DFT results

A top Sn atom (originally bonded to 5 O and 1 F) carrying 4 OiPr (the surface has 4 F fewer) on fluorinated (110)-oriented rutile SnO2 with a surface fluorine concentration of 9.3 atoms nm⁻² (simulation cell with a 1.29 nm² cross-section parallel to the surface) was studied in r2SCAN+rVV10 (remark: a state may be metastable; crowded by its periodic images; sensitive to the slab's thickness), where its Bader charge of the Sn atom equals 2.47 e, its total Bader charge of the ligands equals -2.25 e, its outward displacement of the Sn atom equals 2.33 Å, its length of the Sn atom's shortest bond to the surface equals 2.05 Å and its number of the Sn atom's remaining bonds to the surface equals 1.
the In(OH)2(H2O)-OZn(OH)(H2O)2 cluster (model of an In-, Ga-, Zn- or Sn-based oxide such as IGZO or ITO) undergoing In-O bond cleavage by H3PO4 in aqueous solution (3 added explicit waters, c(etchant) = 1 mol/L, via initial addition of the new group to the metal) was studied in LC-ωPBE-D3(BJ)/SMD//B3LYP-D4 (remark: this method missed its lab check; the change with temperature is unreliable; the metal has fewer neighbors than in many solids, so may react far more easily than its film; the metal may hold too few waters; ωB97M-V's barriers on metals are below measured ones; forms with a further bridge, which can be much lower, were left out), where its log10 of the Eyring rate per bond in s⁻¹ (80 °C, 1 mol/L of etchant) equals 8.1 and its log10 of the Eyring rate per bond in s⁻¹ (160 °C, 1 mol/L of etchant) equals 9.0.
Within ωB97M-V//r2SCAN+rVV10, the ligand transfer F* + BCl3 → Cl* + BFCl2, which hands Cl to a top Ga atom (originally bonded to 5 F; already with 2 Cl in place of as many F) on five-coordinate site of GaF3(01-12) (simulation cell with a 2.01 nm² cross-section parallel to the surface) (remark: not checked against measurements) is found to have an adsorption energy before reaction (negative if bound) of -1.21 eV.
Within rev-vdW-DF2, adsorbed SiH3Cl on the Si-terminated tetragonal-phase MoSi2(112) slab with a preadsorbed CO coverage of 9.7 nm⁻² (1.24 nm² of surface per periodic cell) (remark: the surface itself rearranges; the layer rearranges into a lower form than its reference; an adsorbed state may be short-lived; the layer has a lower arrangement that the search missed; may include a further rebuilding of the surface) is found to have a Si-H bond length within the adsorbate of 1.48 Å and a Si-Cl bond length within the adsorbate of 2.09 Å.
Ga_i–Ca_Ga in monoclinic Ga2O3 (charge +2, on the Ga site with 4 O at 1.84 to 1.87 Å and the Ga site with 6 O at 1.94 to 2.07 Å, atom: Ga with 4 O at 1.77 to 1.89 Å, part of the defect) was studied in HSE06 ΔSCF on r2SCAN geometries (remark: such values missed their lab check, which had only other elements), where its core-level Ga 2p binding-energy shift (relative to the mean over Ga's sites in the perfect crystal) equals 1.26 eV.
Within HSE06 at r2SCAN's lattice, H_i–Va_Hf in HfO2 (Pca21, no. 29) (charge -1, C1 symmetry, local vibrational mode: the 2nd highest of 3, a bend or wag of H across its bond to O) is found to have a harmonic wavenumber of 1040 cm-1.
Within r2SCAN+rVV10, wurtzite GaN co-doped with Ca (8.33% of cation sites) and Ti (8.33% of cation sites) ((0001) film, equibiaxial strain 0%, one SQS realization, cell contents Ga40Ca4Ti4N48) is found to have a density of 5.581 g/cm³, an effective polar phonon frequency (perpendicular to c) of 529 cm-1 and an effective polar phonon frequency (along c) of 470 cm-1.
Within HSE06 on r2SCAN geometries, a Ga atom (bonded to 4 O; 3.58 Å from the defect) at an O vacancy (charge +2; the missing O was bonded to 1 In, 1 Ga and 1 Zn; nearest metals In at 2.1 Å, Ga at 2.4 Å, Zn at 2.7 Å, Ga at 3.6 Å and Ga at 3.7 Å) in a-InGaZnO4 model prepared by cooling at 3 K/ps (remark: such values missed their lab check; a learned potential made the glass; includes a lasting rearrangement of the glass; the sign means little, as η is near 1) is found to have a quadrupole coupling C_Q of ⁷¹Ga of -17.8 MHz.
One impact of a neutral 5 eV H atom on pristine tungsten (110) surface (normal incidence, impact line 0.87 Å from a top W atom and 0.84 Å from another W atom 2.1 Å below the top, slab at 0 K) was studied in r2SCAN molecular dynamics (remark: the error in the total energy is over a tenth of the energy lost; one trajectory, not a mean; leaves out the loss to the electrons, which may be larger), where its kinetic energy of the atoms that stay (at the run's end, after 100 fs) equals 0.04 eV, its gain in potential energy (at the run's end, after 100 fs) equals 0.08 eV and its energy carried off by the damping that stands for the surrounding solid (at the run's end, after 100 fs) equals 0.00 eV.
the aqueous conversion of [Cd(H3SiO4)2(H2O)4] (octahedral, singlet, ligand bound by 2 O, protonated at O ×6) to [Cd(H3SiO4)2(H2O)3] (trigonal bipyramidal, singlet, ligand bound by 2 O, protonated at O ×6) (balanced by liquid water; ligand, in any protonation state: silicate) was studied in ωB97M-V/SMD//B3LYP-D4 with no outer waters (remark: not checked against measurements), where its standard Gibbs energy change at 25 °C equals 10.8 kJ/mol.
The reaction 1/2 Br2(g) → Br(surface) on Br-covered Rh(100) at a coverage of 3.5 Br atoms/nm², starting from the clean surface (simulation cell with a 1.15 nm² cross-section parallel to the surface) was studied in RPBE//r2SCAN+rVV10 (remark: r2SCAN+rVV10 missed its lab check), where its mean reaction energy (from zero up to this coverage) equals -1.82 eV and its mean reaction energy (from 0.9 per nm² up to this coverage) equals -1.80 eV.
An O atom (bonded to 3 Ga; 2.64 Å from the defect) at an O vacancy (charge +2; the missing O was bonded to 2 Ga; nearest metals Ga at 2.2 Å, Ga at 2.7 Å, Ga at 2.9 Å, In at 3.4 Å and In at 3.5 Å) in amorphous In-Ga-O with In:Ga = 1:2 was studied in HSE06 on r2SCAN geometries (remark: such values missed their lab check; a learned potential made the glass), where its quadrupole coupling C_Q of ¹⁷O equals 5.19 MHz.
Within DFT-r2SCAN, an O atom (bonded to 2 Ga and 1 Zn; 3.68 Å from the defect) at interstitial H (charge +1; as a hydroxyl; nearest metals Ga at 2.5 Å, Ga at 2.5 Å, Zn at 2.9 Å, In at 3.0 Å and In at 4.0 Å) in amorphous 1:2:1 indium-gallium-zinc oxide (remark: not checked against measurements; a learned potential made the glass; includes a lasting rearrangement of the glass; without the cell's charged background, about 0.2 eV higher per unit of positive charge; with the core hole its sign may differ) is found to have an initial-state O 1s binding-energy shift (relative to its element's mean in the defect-free film) of -0.11 eV and an initial-state O 1s binding-energy shift (relative to the same atom without the defect) of 0.01 eV.
a single Ru adatom at an A step (with a square microfacet) of Au(111) was studied in transition-state theory on r2SCAN+rVV10 (remark: this method missed its lab check on barriers; the adatom is metastable, as it's lower once it enters or rearranges the surface), where its rate per path of hopping along the step's foot (25 °C) equals 57 s⁻¹, its rate per path of hopping along the step's foot (100 °C) equals 8700 s⁻¹, its rate per path of hopping along the step's foot (250 °C) equals 2.7e+06 s⁻¹ and its rate per path of hopping along the step's foot (400 °C) equals 6.4e+07 s⁻¹.
N_As–Ga_As in GaAs (charge +1, spin 1/2, about C1 symmetry, nucleus: As with 4 Ga at 2.44 to 2.46 Å, 4.06 Å from the atom with the most spin) was studied in DFT-HSE06 (remark: the isotropic part lacks core polarization; in a test radical the isotropic part was over 25% off the all-electron value), where its principal ⁷⁵As hyperfine value (smallest in size) equals 11.4 MHz, its principal ⁷⁵As hyperfine value (middle in size) equals 12.1 MHz and its principal ⁷⁵As hyperfine value (largest in size) equals 50.8 MHz.
CO adsorbed on F-terminated Si(111), with one F on each top Si atom (0.87 intact molecules per nm²) was studied in HSE06-D3//r2SCAN+rVV10 (remark: not checked against measurements; an idealized termination), where its adsorption energy (negative if bound) equals -0.10 eV.